Simulation summary

With LC-ωPBE-D3(BJ)/SMD//B3LYP-D4, we obtain for the aqueous cleavage of the Si-O bond of Si(OSiH3)F2-OSiH3 (a cluster model of SiO2) by acid hydrolysis with H3O⁺ (3 further explicit waters, etchant at 1 mol/L, associative path) (remark: this method missed its lab check; probably too high, as the hydronium must stay beside the bond) an activation free energy at 25 °C (largest rise from the reactants or any earlier minimum) of 81.2 kJ/mol and a log₁₀(k_TST/s⁻¹) per bond (25 °C, [etchant] = 1 M) of -1.4.
Calculations on AlCl3 adsorbed on Ir(111), with a quarter layer of O in fcc hollows (2×2) (coverage 0.98 per nm², intact) with r2SCAN+rVV10 (remark: not checked against measurements) yield an energy of adsorption from half an isolated Al₂Cl₆ molecule of -1.61 eV.
Calculations on gaseous MoOCl(NEt2) (name: chloro(diethylamido)oxomolybdenum) with r2SCAN-D4//ωB97X-D3(BJ) (remark: the singlet is spin-contaminated, so the true gap may differ much; a ground state's spin is unsure) yield a singlet–triplet electronic energy gap (ES − ET) of 0.06 eV.
With r²SCAN, we obtain for an O atom (bonded to 1 In and 2 Ga; 2.07 Å from the defect) at an O vacancy holding two H (charge +2; as one H on metal and a hydroxyl; the missing O was bonded to 1 Ga and 3 Zn; nearest metals Zn at 1.8 Å, Zn at 1.9 Å, Zn at 2.7 Å, Ga at 3.1 Å and In at 3.4 Å) in am-InGaZnO₄ (remark: not checked against measurements; a learned potential made the glass; without the cell's charged background, about 0.2 eV higher per unit of positive charge; with the core hole its sign may differ) an initial-state O 1s core-level binding energy shift relative to the O average in the defect-free film of -0.03 eV and a change in the atom's initial-state O 1s binding energy on introducing the defect of 0.26 eV.
Calculations on intermediate INT1 of aqueous-phase Si–N bond scission by HF₂⁻ in the Si3N4 model cluster Si(OH)₃-NHSiH₃ (3 further explicit waters, etchant at 1 mol/L, associative path; at this point: adduct) with ωB97M-V/SMD//B3LYP-D4 yield a Si-N Wiberg bond order (bond to the leaving group) of 0.70, an IAO net charge q(Si) of the central atom of 1.86 e, a partial charge on the leaving nitrogen from intrinsic atomic orbital analysis of -1.18 e and a WBI(Si–F, new bond) of 0.45.
Calculations on the first TS in the Si-Ge bond-breaking reaction of HF₂⁻(aq) with the SiGe model cluster SiH(GeH₃)₂-GeH₃ (3 further explicit waters, etchant at 1 mol/L, associative path; at this point: Si-F forms and 2 H transfers) with B3LYP-D4/C-PCM yield a Si-Ge bond distance (bond to the leaving group) of 2.388 angstrom, a magnitude of the imaginary vibrational frequency of 164 cm⁻¹, a bond-forming Si–F distance of 2.151 angstrom and an entering group–reaction centre–leaving group angle of 87 degrees.
With GGA-PBEsol, we obtain for antipolar orthorhombic Pbca ZrO₂ with cation fractions of 6.25% yttrium and 6.25% niobium (epitaxially strained to the (001) plane of the polar phase at 0% biaxial strain, in its own lowest-energy orientation, single Zr₂₈Y₂Nb₂O₆₄ SQS) (remark: not checked against measurements) a smallest pseudocubic lattice constant of 5.032 angstrom, an intermediate axis length of the pseudocubic unit cell of 5.059 angstrom and a length of the longest pseudocubic cell edge of 5.262 angstrom.
With PBEsol on rescaled r2SCAN geometries, we obtain for the Zr-N pair (Zr on Cu's site and interstitial N) in Cu [Fm-3m] (108-site supercell, 1.99 Å apart, sharing 4 host neighbours, N beside 5 Cu) (remark: not checked against measurements) an Eb (positive if bound) of 1.080 eV.
With r²SCAN, we obtain for La-doped InGaZnO₄ (R3m, 25% of Zn sites substituted, 3.1×10²¹ cm⁻³) (crystalline, Ga and Zn in distinct layers, ordered neutral dopants, lattice constants fixed at pristine r2SCAN values, SOC neglected) (remark: not checked against measurements) an EC(doped) − EC(undoped) with the host cores aligned of 0.053 eV, an unfolded spectral weight of the conduction band minimum of 86 % and a fraction of the conduction band edge state on lanthanum of 2.3 %.
Calculations on F-43m 3C-SiC with N impurities filling 3.7% of the C sites (N_N = 1.8×10²¹ cm⁻³) (periodically doped with neutral impurities, r2SCAN cell parameters from before doping, excluding SOC) with HSE06 on r2SCAN geometries (remark: this method missed its lab check) yield a m*e,opt of the undoped host in the RBA at matched carrier density of 0.371 m₀ and a rigid-band unscreened plasma energy of the pristine host at equal electron density of 2.58 eV.
With HSE06 at r2SCAN's lattice, we obtain for C on O's site next to C on O's site in α-Al2O3 [R-3c] (charge -2, C1 symmetry, local vibrational mode: the highest of 2 found about its light atoms, shared by the defect's C and C) (remark: its lab check passed, but had no case like this) an ω_harm of 1004 cm⁻¹.
Calculations on CoCp(CO)2 adsorbed on bare NiAl(110) (molecular adsorption, coverage 1.08 nm⁻²) with vdW-DF2 yield a shortest C-Ni bond length between adsorbate and surface of 1.95 angstrom.